Simulation summary

Ti₃N₂ (space group C2/m) was studied in r2SCAN meta-GGA, where its magnetic moment per atom equals 0.00 Bohr magnetons per atom.